First-principles data

Within HISS, an O vacancy in amorphous In2O3 (180-atom sample no. 1) (remark: a learned potential made the glass; not checked against measurements; corrected for the glass's own relaxation; a lower path may be missing) is found to have a long-range migration barrier from the lowest-energy site, charge state +2 of 1.00 eV.
Within HSE06, H interstitial in low-density amorphous InGaZnO₄ (5.24 g/cm³) (168-atom sample no. 6) (remark: a learned potential made the glass; the activation energy is too high, to judge by measurements) is found to have a long-range migration barrier from the lowest-energy site, charge state +1 of 1.46 eV.
hydrogen interstitial defect in a-In-Zn-O, In/Zn = 1/2 (156-atom sample no. 7) was studied in DD-PBE0 (remark: a learned potential made the glass; the activation energy is too high, to judge by measurements; a lower path may be missing), where its long-range migration barrier from the lowest-energy site, charge state +1 equals 1.31 eV.
Within HSE06 (relaxed in HSE06), missing oxygen atom in amorphous In-Ga oxide with an In-to-Ga atomic ratio of 1:5 (180-atom sample no. 5) (remark: a learned potential made the glass; not checked against measurements) is found to have a long-range migration barrier from the lowest-energy site, charge state +2 of 1.56 eV.